formula	space group	system	method	remark	E_f [eV atom⁻¹]
CsRbZn2P2	P-3m1	-	DFT-r2SCAN	-	-0.54
ScRb₂CsF₆	Fm3̄m	-	MS0	-	-3.30
SnGeSi₄	P3m1	-	SevenNet-0 (machine-learned potential)	-	0.08
hexagonal TbH₃O₃	-	-	DFT-PBEsol	-	-1.98
HfCu₂SSe₂	C2/m	-	PET-MAD-S 1.6+D3(BJ) (machine-learned potential)	-	-0.93
ScSbS₃	C2/m	-	PET-MAD-S 1.6+D3(BJ) (machine-learned potential)	-	-1.20
Sc3HfCu2	P4mm	-	DFT-HSE06	doubtful: it includes the strain energy of another functional's geometry	-0.09
ZrSeTe	P63mc	sheet, 1 layer	PET-MAD-S 1.6 (machine-learned potential)	doubtful: it includes the strain energy of another functional's geometry	-1.31
BiMnSe₂Br	Pnma	-	DFT-HSE06	not the ground state	-0.81
Ga₄Cu₂Au₃Ag	Amm2	-	DFT-HSE06	doubtful: it includes the strain energy of another functional's geometry	-0.09
CaSrN₄	C2	-	DFT-HSE06	-	-0.32
CuSn4	P4/nbm	-	DFT-r2SCAN	-	0.13
Al₃NiPt₂Hf₃	P6̄2m	-	PET-OMat-S (machine-learned potential)	-	-0.91
Rh3PtAl4	P4/mmm	-	DFT-PBEsol	-	-1.04
IrRu₂Hf₃	P4/mmm	-	OFR2	doubtful: it includes the strain energy of another functional's geometry	-0.85
Hf2PdCu	P4/mmm	-	rev-vdW-DF2	doubtful: it includes the strain energy of another functional's geometry	-0.38